First-principles data

Crystal	Space group	System	Theory	Remark	Density of electronic states g(E) within roughly 0.4 eV on either side of the Fermi level [states/eV per atom]
N<sub>3</sub>Nb<sub>3</sub>PTa	No. 6	neutral interstitial hydrogen atom (H<sub>i</sub>), supercell of 32 atoms	AM05	doubtful: the average over energy may be far from the value at the Fermi level itself, and can even change the other way	0.145
Al<sub>3</sub>Pt<sub>2</sub>	No. 164	neutral platinum monovacancy (V<sub>Pt</sub>), supercell of 45 atoms	r2SCAN	-	0.194
Ga<sub>3</sub>N<sub>2</sub>P	No. 186	carbon-on-nitrogen substitution (C<sub>N</sub>) (site 1 of 2), C doping level: 25%	r2SCAN	-	0.122
ordered Ta<sub>0.5</sub>Nb<sub>0.5</sub>C	No. 187	-	PBE	-	0.381
Mo<sub>5</sub>Ti<sub>2</sub>	No. 69	tantalum-on-molybdenum substitution (Ta<sub>Mo</sub>) (next to 6 Mo and 2 Ti), Ta doping level: 5%	PBEsol	-	0.908
ordered Si<sub>0.5</sub>Sn<sub>0.5</sub>	No. 119	-	r2SCAN	-	0.087
Ni<sub>2</sub>Zr	No. 227	hafnium-on-zirconium substitution (Hf<sub>Zr</sub>), on 1 of 8 sublattice sites	PBE	-	1.034
TaV<sub>2</sub>	No. 141	hafnium-on-vanadium substitution (Hf<sub>V</sub>), 25% Hf doping, -1.5% biaxial strain in the (001) plane	PBE	doubtful: the average over energy may be far from the value at the Fermi level itself, and can even change the other way	1.132